[HSE] an O vacancy near the interface of SiO2 on the polar faces of Al0.25Ga0.75N, 4.1 Å into the amorphous SiO2 from interface 2, the N face, (000-1), of Al0.25Ga0.75N against SiO2, at a site bonded to 2 Si (remark: one site in one model; a metastable level; this method missed its lab check): vertical charge transition level above the Al0.25Ga0.75N VBM (charge +1 → 0) = 2.96 eV, reorganisation energy released in charge state 0 after vertical charge transition from +1 = 1.93 eV, mass-weighted displacement ΔQ between charge states +1 and 0 = 2.4 amu^½ Å